Calculated properties

Within r2SCAN on r2SCAN+rVV10 geometries, intact adsorbed TaF5 on a-Al$_{2}$O$_{3}$ functionalized with OH at 7.2 groups/nm² (adsorbate coverage of 0.90 per nm²) (remark: one small patch, and a learned potential made the glass; the surface is metastable, as it has a lower form; a bond of the surface opens) is found to have a shift of the vacuum level by the adsorbate (relative to the adsorbate-free surface) of 1.16 eV.
substitutional C on the Se site in a freestanding puckered SnSe monolayer was studied in rev-vdW-DF2 (remark: its spin or shape changed in this method; a lower bound, as the guest's own compounds aren't counted; not checked against measurements), where its formation energy when neutral (Sn-rich, with C from graphite) equals 3.79 eV and its formation energy when neutral (Se-rich, with C from graphite) equals 4.47 eV.
polar orthorhombic (Pca21) ZrO2 with Lu on 6.25% of the cation sites and Nb on 6.25% of the cation sites (stress-free, one quasi-random Zr28Lu2Nb2O64 cell) was studied in r²SCAN (remark: not checked against measurements), where its Hill bulk modulus equals 197 GPa and its Hill shear modulus equals 104 GPa.
Within HSE06 on r2SCAN+rVV10 geometries, HfO$_{2}$ (Pca2₁) doped with Ce at 6.25% of the cation sublattice (epitaxial constraint: polar phase (111), biaxial strain +1%, orientation of lowest energy for this phase, 1 SQS, Hf$_{30}$Ce$_{2}$O$_{64}$) (remark: not checked against measurements) is found to have a theoretical band gap (counting any defect levels) of 3.96 eV.
SiCl$_{4}$ + CH$_{3}$CH(CH$_{3}$)OH → SiCl$_{3}$OCH(CH$_{3}$)$_{2}$ + HCl (gas-phase protonolysis) was studied in ωB97M-V//ωB97X-D3(BJ), where its Eckart tunneling factor at the highest transition state (100 °C) equals 1, its Eckart tunneling factor at the highest transition state (200 °C) equals 1, its Eckart tunneling factor at the highest transition state (300 °C) equals 1 and its Eckart tunneling factor at the highest transition state (400 °C) equals 1.
the fifth transition state in the aqueous cleavage of the Hf-O bond of Hf(OH)3-OHf(OH)3 (a cluster model of HfO2) by H2O2 (keeping its O-O bond) (3 further explicit waters, etchant at 1 mol/L, a path on which the metal first binds the new group; at this point: Hf-O breaks) was studied in ωB97M-V/SMD//B3LYP-D4, where its Hf-O Wiberg bond order (bond to the leaving group) equals 0.09, its intrinsic atomic orbital charge on the central Hf equals 1.73 e and its intrinsic atomic orbital charge on the leaving O equals -0.70 e.
Ca-doped monoclinic Hf$_{0.5}$Zr$_{0.5}$O$_{2}$ (P21/c) with Ca on 9.38% of cation sites and charge-compensating vacancies on 4.69% of O sites (fully relaxed Zr$_{15}$Hf$_{14}$Ca$_{3}$O$_{61}$ supercell, one special quasi-random structure) was studied in r²SCAN (remark: not checked against measurements; a more distorted form of the stress-free polar phase is lower), where its energy relative to the polar Pca21 phase equals -54.3 meV per formula unit.
Within r2SCAN+rVV10, the reaction O-H* + MoO2Br2 → O-MoOBr2(OH)* on SiOCH model surface of methylated a-SiO$_{2}$ (2.8 Si-CH$_{3}$/nm², 1.4 OH/nm²) (supercell area of 1.45 nm²) (remark: one patch of a glass that a learned potential made; the slab may have a lower form) is found to have a H-O distance at the transition state (a bond that the reaction forms) of 1.19 Å, a Mo-O distance at the transition state (a bond that the reaction forms) of 2.15 Å, a O-H distance at the transition state (a bond that the reaction breaks) of 1.23 Å and a lower bound on the transition state's imaginary frequency of 1224 cm-1.